Computed values

GeSi6C (space group Pm), Sb substituting for Ge, 1 in 4 by DFT-PBE => density of states N(E) averaged over approximately EF ± 0.4 eV 0.148 states/eV per atom
Ca, thin (110)-oriented layer, ≈14-Å-thick layer by AM05 => density of states N(E) averaged over approximately EF ± 0.2 eV 1.375 states/eV per atom